First-principles data

- rutile titanium(IV) oxide(0 0 1) surface (P4<sub>2</sub>/mnm), 5.8 Å film: LDA average nearest-neighbor distance 1.779 Å, vertical distance between the film's topmost and bottommost nuclei 4.574 Å, minimum nearest-neighbour distance 1.758 Å
- Ga<sub>3</sub>PAs<sub>2</sub>(10-10) surface (P6<sub>3</sub>mc), 10.2 Å film: GGA-PBEsol average nearest-neighbor distance 2.378 Å, vertical distance between the film's topmost and bottommost nuclei 8.609 Å, minimum nearest-neighbour distance 2.252 Å
- lithium-intercalated graphite (LiC<sub>6</sub>), (10-10)-oriented surface, 7.5 Å film: GGA-PBEsol average nearest-neighbor distance 1.485 Å, vertical distance between the film's topmost and bottommost nuclei 6.102 Å, minimum nearest-neighbour distance 1.292 Å
- ordered Ba<sub>0.5</sub>Ca<sub>0.5</sub>Ga<sub>2</sub>P<sub>2</sub>(11-20) surface (P-3m1), 3.9 Å film: GGA-PBE average nearest-neighbor distance 2.431 Å, vertical distance between the film's topmost and bottommost nuclei 2.909 Å, minimum nearest-neighbour distance 2.296 Å